| compound | space group | case | theory | theoretical bandgap [eV] |
|---|---|---|---|---|
| LiGa3 | Pm-3m | on the lattice of ScGa3 | DFT (LDA) | 0.00 |
| LiBC | P63/mmc | +1% uniaxial strain along [1-100] | DFT-PBEsol | 0.77 |